At the HSE06 level, a rhodium dopant on a scandium site in thortveitite (Sc2Si2O7) (1 out of 8) shows a calculated largest eigenvalue gap in the neighborhood of the Fermi level of 4.251 eV and a calculated E_LUMO − E_HOMO of 4.251 eV.

According to SevenNet-l3i5 (machine-learned potential), a (010)-oriented surface of NiY2Si2 (C2/m, #12) (8.3 Å slab) has an E_surf of 1.34 J/m².

According to PBEsol, a (010)-oriented surface of CrLaOSe2 (C2/m, #12) (7.7 Å slab) has a density of states within about 0.2 eV of the Fermi energy of 0.162 states/eV per atom, a spin polarization near EF of 92.93 % and a maximum local spin moment of 3.195 Bohr magnetons.

At the PBEsol level, a (100)-oriented surface of GeS2 (Fdd2, #43) (9.2 Å slab) shows an E_surf of 0.41 J/m².

At the r2SCAN level, a (001)-oriented surface of ScYN2 (I41/amd, #141) (13.9 Å slab) shows a VBM depth below vacuum of 3.35 eV.

According to PBEsol, Sc substituting for Zr (13-fold site) in Zr6CoSn2 (P-62m) (1 in 18) has an energy of substitution of -0.01 eV.

According to HSE06, a neutral titanium vacancy in Ti2WTa3C6 (P-1, #2) (24-atom supercell) has a density of states within about 0.4 eV of the Fermi energy of 0.219 states/eV per atom.

According to rVV10, a sheet of Pt3SnS4Se4 (Cm, #8) (2-layer) (remark: doubtful) has a VBM depth below vacuum of 5.86 eV.

According to PBEsol, a (100)-oriented surface of Ag3AuLa3 (Imm2, #44) (9.3 Å slab) has a density of states within about 0.2 eV of the Fermi energy of 0.894 states/eV per atom.

According to HSE06, a (010)-oriented surface of HgBa2AsSb (P21/m, #11) (4.7 Å slab) has an EA of 2.29 eV.

According to r2SCAN, the (110) surface of CoTi2Se4 (C2/m) (10.0 Å film) has a magnetization M of 0.43 μB/atom.

At the rev-vdW-DF2 level, ordered W0.75Mo0.25Ru3 (Pmm2, #25) shows a density of states within about 0.4 eV of the Fermi energy of 0.997 states/eV per atom.

At the r2SCAN+rVV10 level, a (110)-oriented surface of AgCo5Ti4 (P4/mmm, #123) (4.2 Å slab) (remark: doubtful: it includes the strain energy of another functional's geometry) shows an E_surf of 2.17 J/m².

According to MACE-MPA-0 (machine-learned potential), a neutral silver vacancy (next to 11 Ag and 1 Sc) in Ag8Sc (I4/mmm, #139) (in the silver-rich limit, using a cell of 27 atoms) has a ΔEf of 0.78 eV.

According to LDA, Ca5Mg (P-6m2) has a density of states within about 0.4 eV of the Fermi energy of 1.266 states/eV per atom.

According to HSE06, CrFe2Pd8 (C2/m) (remark: not the ground state; doubtful: it includes the strain energy of another functional's geometry) has a ΔHf of -0.31 eV per atom.

According to r2SCAN, the (101) surface of MgNb2Rh3 (P4/mmm) (11.2 Å film) has a calculated bandgap of 0.00 eV.

According to WC, a gold dopant on a palladium site in Al3PdZr2 (P63/mmc, #194) (1 out of 6) has a density of states within about 0.4 eV of the Fermi energy of 0.843 states/eV per atom.

According to HSE06, a (11-20)-oriented surface of Al2NbHf3C2 (P3m1, #156) (8.0 Å slab) has a calculated bandgap of 0.00 eV.

According to PET-OMat-S (machine-learned potential), Ta6Mo3W2Co (Immm) has a bulk modulus of 223 GPa.

According to r2SCAN+D3(BJ)-ATM, a (100)-oriented surface of In2AgAsSe2 (I-4m2, #119) (4.3 Å slab) has a VBM depth below vacuum of 4.75 eV.

At the HSE06 level, PdCu2Pt3Rh3Ti3 (P-1, #2) shows a density of states within about 0.4 eV of the Fermi energy of 0.229 states/eV per atom and an E_mix (ref. TiRhPtPd and TiRhPtCu, both Pmmm) of -8.238 meV/atom.

According to mBEEF, Sb substituting for Si (site 1 of 3) in Co2MoSi3 (R3m) (1 in 12) has a calculated largest eigenvalue gap in the neighborhood of the Fermi level of 0.321 eV and a calculated E_LUMO − E_HOMO of 0.000 eV.

At the SevenNet-0 (machine-learned potential) level, Sn4Ag2Au (C2/m, #12) (remark: doubtful: it relaxed to a cell whose proportions differ from the given one's by over 8%) shows a Hill-averaged shear modulus GH of 6.02 GPa, an aggregate Young's modulus Y (VRH) of 17.48 GPa, a νH of 0.453, a longitudinal sound speed in the polycrystalline material of 2.813 km s⁻¹, a polycrystalline shear wave velocity of 0.829 km s⁻¹ and a Debye temperature from elastic constants of 97.45 K.